Calculated properties

PBEsol gives BaGa2GeIn [Imm2, #44] a longitudinal acoustic velocity (polycrystalline average) of 3.601 km s⁻¹, a polycrystalline transverse sound velocity of 1.960 km s⁻¹ and an elastic Debye temperature θD of 225.9 K. SevenNet-0 (machine-learned potential) predicts that Ba2MgO6Sb [Fm-3m, #225] has a longitudinal acoustic velocity (polycrystalline average) of 5.314 km s⁻¹, a polycrystalline transverse sound velocity of 2.872 km s⁻¹ and an elastic Debye temperature θD of 393.8 K. LDA gives Ca8GeP2Sn [I4/mmm, #139] a longitudinal acoustic velocity (polycrystalline average) of 5.218 km s⁻¹, a polycrystalline transverse sound velocity of 2.966 km s⁻¹ and an elastic Debye temperature θD of 322.0 K. PBEsol predicts that CrMo2Pd6Zn3 [Cmmm] (remark: not the ground state) has a longitudinal acoustic velocity (polycrystalline average) of 5.311 km s⁻¹, a polycrystalline transverse sound velocity of 2.849 km s⁻¹ and an elastic Debye temperature θD of 392.1 K. PBEsol gives Mg6SnPbNF [F-43m] a longitudinal acoustic velocity (polycrystalline average) of 4.706 km s⁻¹, a polycrystalline transverse sound velocity of 2.643 km s⁻¹ and an elastic Debye temperature θD of 336.7 K. PET-OMAD-S (machine-learned potential) gives inverse perovskite InNSc3 a longitudinal acoustic velocity (polycrystalline average) of 6.508 km s⁻¹, a polycrystalline transverse sound velocity of 3.980 km s⁻¹ and an elastic Debye temperature θD of 506.8 K. PET-OMat-S (machine-learned potential) gives AgGaZr [F-43m, #216] a longitudinal acoustic velocity (polycrystalline average) of 4.525 km s⁻¹, a polycrystalline transverse sound velocity of 2.236 km s⁻¹ and an elastic Debye temperature θD of 271.9 K. PBEsol predicts that As4Rh4SSe3 [R3, #146] has a longitudinal acoustic velocity (polycrystalline average) of 5.887 km s⁻¹, a polycrystalline transverse sound velocity of 3.384 km s⁻¹ and an elastic Debye temperature θD of 435.5 K. PBEsol gives N2Nb2TiV [Imm2, #44] a longitudinal acoustic velocity (polycrystalline average) of 6.904 km s⁻¹, a polycrystalline transverse sound velocity of 3.640 km s⁻¹ and an elastic Debye temperature θD of 521.5 K. PBEsol gives CaMgTl2 [Fm-3m, #225] a longitudinal acoustic velocity (polycrystalline average) of 2.980 km s⁻¹, a polycrystalline transverse sound velocity of 1.668 km s⁻¹ and an elastic Debye temperature θD of 188.2 K. PBEsol predicts that AlAsGa2InSb3 [P1, #1] has a longitudinal acoustic velocity (polycrystalline average) of 4.191 km s⁻¹, a polycrystalline transverse sound velocity of 2.363 km s⁻¹ and an elastic Debye temperature θD of 256.4 K. PBEsol predicts that Be2Cd2HgS6Zn [Cm, #8] has a longitudinal acoustic velocity (polycrystalline average) of 4.583 km s⁻¹, a polycrystalline transverse sound velocity of 2.247 km s⁻¹ and an elastic Debye temperature θD of 276.2 K.